Computed values

BaInTaO5, (110) film, about 11 Å thick (on the ordered crystal's own axes); DFT (PBEsol); a-axis length: 6.065 Å; b-axis lattice constant: 7.710 Å; mean nearest-neighbour (NN) spacing: 2.034 Å; out-of-plane distance between the outermost atoms: 9.097 Å
orthorhombic strontium lead selenide (SrPb₄Se₅) (space group Immm); HSE06 hybrid DFT; a-axis length: 4.380 Å; b-axis lattice constant: 6.184 Å; cell length c: 21.92 Å; density: 7.335 g/cc; mean nearest-neighbour (NN) spacing: 3.089 Å; mean separation ⟨d⟩ between selenium and its 6 closest neighbors: 3.096 Å
ZnBi2O4 (space group C2/m); HSE06 hybrid DFT; a-axis length: 10.39 Å; b-axis lattice constant: 3.414 Å; cell length c: 6.692 Å; density: 8.515 g/cc; mean nearest-neighbour (NN) spacing: 2.066 Å; β (conventional cell): 115.9 deg
trigonal platinum telluride (PtTe₂) (space group P3̄m1), scandium atom occupying a platinum lattice site, substitution level 1/9; DFT (PBEsol); a-axis length: 4.036 Å; cell length c: 5.318 Å; ⟨d⟩ from the doped site to its 6 NNs: 2.811 Å; atomic volume change ΔΩ/Ω0: 2.560 %
monoclinic NbSeS (space group Cm); rVV10; a-axis length: 5.955 Å; b-axis lattice constant: 3.437 Å; cell length c: 12.65 Å; density: 5.298 g/cc; mean nearest-neighbour (NN) spacing: 2.571 Å; mean separation ⟨d⟩ between selenium and its 3 closest neighbors: 2.626 Å
tetragonal AlAgSiSe₄ (space group I4̄), mercury atom occupying a silver lattice site, substitution level 1/5; r2SCAN meta-GGA; a-axis length: 5.943 Å; cell length c: 10.02 Å; ⟨d⟩ from the doped site to its 4 NNs: 2.849 Å; atomic volume change ΔΩ/Ω0: 2.121 %
orthorhombic Ag₂SiTe₃ (space group Cmc2₁); HSE06 hybrid DFT; a-axis length: 13.23 Å; b-axis lattice constant: 7.718 Å; cell length c: 7.202 Å; density: 5.658 g/cc; mean nearest-neighbour (NN) spacing: 2.593 Å; shortest interatomic contact: 2.477 Å
tetragonal europium ruthenium phosphide (EuRu₂P₂) (space group I4/mmm), copper atom occupying a ruthenium lattice site, substitution level 1/10; DFT (PBEsol); a-axis length: 4.008 Å; cell length c: 9.882 Å; ⟨d⟩ from the doped site to its 4 NNs: 2.363 Å; atomic volume change ΔΩ/Ω0: -0.965 %